Simulation summary

| compound | space group | case | method | remark | result |
|---|---|---|---|---|---|
| monoclinic TaNb2N3 | Cm | (010)-oriented surface, 5.9 Å thick film | PBEsol | - | computed band gap 0.00 eV |
| monoclinic LiPO2H2 | C2/m | two-dimensional crystal, 2 ML | LDA | - | ionization energy 6.33 eV |
| monoclinic Ga3Al3Sb3BiAs2 | Cm | - | PET-MAD-S 1.6 (machine-learned potential) | - | arithmetic mean of the Voigt and Reuss shear moduli 31.41 GPa; E_VRH 78.95 GPa; maximum zone-centre vibrational frequency of the computational cell 326.3 1/cm; mixing energy relative to GaAlSbBi and GaAlSbAs in the R3m structure 1.121 meV/atom |
| CdCl2-type NiI2 | - | - | LDA | not the ground state | net magnetization 0.66 Bohr magnetons per atom |
| trigonal Cd2HgS2Se | P3m1 | neutral Cd_{Hg} center, simulation box of 24 atoms | HSE06+D3(BJ) | - | computed largest gap near E_F 1.216 eV; computed ε(lowest unoccupied) − ε(highest occupied) 1.216 eV |
| VO2 | - | thin film exposing the (001) face, ~7 Å thick, outermost V replaced by Nb | LDA | - | electronic density of states near the Fermi level (within about 0.2 eV) 0.498 states/eV per atom; spin polarisation near the Fermi level 87.78 %; max. atomic spin moment m_s 1.076 μ_B |
| SrPbHfTiO6 | Pmmm | - | PBEsol | - | m_h* (harmonic average over directions) 0.483 m_0 |
| HfGeO4 | Ima2 | - | PBE | - | CBM effective mass 0.78 m_0 |